DFT results

Task: estimate the r2SCAN result for Co₄Ni in Immm.
Answer: colour CIELAB (L*) 83, colour CIELAB (a*) 3, colour CIELAB (b*) 4 and colour CIELAB (C*) 5

Q: What does r2SCAN give for CuScSe₂ in P2₁/c?
A: The hole mass (at 10° from c) is 0.45 m_e, the hole mass (along b) is 0.58 m_e and the hole mass (at 10° from the normal to the bc plane) is 0.92 m_e.

Task: estimate the r2SCAN result for Sc₂MgAg₂ in P4/mbm.
Answer: nearest neighbours (Sc–Ag) 2.83 Å and nearest neighbours (Mg–Ag) 3.04 Å

Task: estimate the r2SCAN result for Li₂MgPdF₆ in P1.
Answer: nearest neighbours (Li–F) 1.82 Å, nearest neighbours (Mg–F) 1.93 Å and nearest neighbours (Pd–F) 1.97 Å